clean Ru(0001) surface, reaction Ru(tmm)(CO)3 → C7H5O3Ru* + H* (by C-H scission; Ru(tmm)(CO)3 = tricarbonyl(trimethylenemethane)ruthenium) at a full inhibitor layer of methanesulfonic acid (bound by MeSO3H → CH3SO3* + ½ H2; 5.7 per nm²), less one molecule per cell,, 1.57 nm² slab cell, gas phase at 10 Pa | transition-state theory on optB88-vdW//r²SCAN+rVV10 (remark: not checked against measurements; the inhibitors move aside, over an unknown barrier; with estimated vibrations) | common logarithm of the forward reaction rate coefficient (per second, from the adsorbed state) at 250 °C: -9.9
a-InGaZnO4 obtained at a quenching rate of 270 K ps⁻¹, Ga atom (bonded to 5 O; to 4 O without the defect; 2.55 Å from the defect) at interstitial H (charge -1; as a hydroxyl; nearest metals Ga at 2.6 Å, Zn at 2.6 Å, Ga at 2.7 Å, Zn at 2.7 Å and In at 3.0 Å) | LAK on r²SCAN geometries (remark: such values missed their lab check; a learned potential made the glass; it may ionize in a larger cell; metals trap two of the electrons, and in HSE06 such forms are almost never as stable as charge +1; includes a lasting rearrangement of the glass; the sign means little, as η is near 1) | ⁷¹Ga quadrupolar coupling constant C_Q: 11.5 MHz